stannite Cu2HgSiTe4 in I-42m, tetragonal, Pb atom occupying a Hg lattice site (Pb_Hg), 1 out of 4 | DFT-PBEsol (remark: doubtful) | total spin magnetic moment of the cell 0.186 Bohr magnetons | largest on-site spin moment 0.018 Bohr magnetons
SiO2 in P1, V substituting for Si (site 2 of 4), 1 in 16 | DFT-r2SCAN | total spin magnetic moment of the cell 1 Bohr magnetons | largest on-site spin moment 0.938 Bohr magnetons
Cs2Al2P2O9 in P-1, triclinic, neutral missing P atom (V_P), periodic cell with 45 atoms | BLYP | total spin magnetic moment of the cell 1.002 Bohr magnetons | largest on-site spin moment 0.480 Bohr magnetons
Cu4O3 in I41/amd, In substituting for Cu (4-fold site), 1 in 16 | HISS | total spin magnetic moment of the cell 6 Bohr magnetons | largest on-site spin moment 0.751 Bohr magnetons
Ba2UCuO6 in I4/m, S substituting for O (4-fold site), 1 in 18 | DFT-PBEsol (remark: doubtful: the moment doesn't fit the electron count, so bands are partly filled on this k-mesh) | total spin magnetic moment of the cell 2.625 Bohr magnetons | largest on-site spin moment 0.517 Bohr magnetons
Ba4PI5 in P-1, triclinic, Te atom occupying an I lattice site (Te_I) (site 3 of 3), 1 out of 15 | r²SCAN+D3(BJ) | total spin magnetic moment of the cell 1 Bohr magnetons | largest on-site spin moment 0.714 Bohr magnetons
CdSnSiO5 in C2/c, monoclinic, Al atom occupying a Si lattice site (Al_Si), 1 out of 4 | DFT-PBEsol | total spin magnetic moment of the cell 1 Bohr magnetons | largest on-site spin moment 0.118 Bohr magnetons
Sr2As in I4/mmm, tetragonal, neutral missing Sr atom (V_Sr) (9-fold site), periodic cell with 30 atoms | DFT-r2SCAN (remark: doubtful: the moment doesn't fit the electron count, so bands are partly filled on this k-mesh) | total spin magnetic moment of the cell 1.111 Bohr magnetons | largest on-site spin moment 0.047 Bohr magnetons
zircon-type scandium vanadate, Na atom occupying a vanadium lattice site (Na_V), 1 out of 8 | DFT-r2SCAN | total spin magnetic moment of the cell 4 Bohr magnetons | largest on-site spin moment 0.732 Bohr magnetons
K3NaCu2As2 in Pm, neutral As interstitial, 32-atom cell | AM05 (remark: doubtful: the moment doesn't fit the electron count, so bands are partly filled on this k-mesh) | total spin magnetic moment of the cell 0.509 Bohr magnetons | largest on-site spin moment 0.076 Bohr magnetons
kesterite Cu2ZnGeS4 in I-4, Cd substituting for Ge, 1 in 4 | AM05 (remark: doubtful: the moment doesn't fit the electron count, so bands are partly filled on this k-mesh) | total spin magnetic moment of the cell 0.588 Bohr magnetons | largest on-site spin moment 0.038 Bohr magnetons
K3NbSe2Te2 in Fmm2, orthorhombic, As atom occupying a Te lattice site (As_Te), 1 out of 8 | DFT-r2SCAN | total spin magnetic moment of the cell 1 Bohr magnetons | largest on-site spin moment 0.383 Bohr magnetons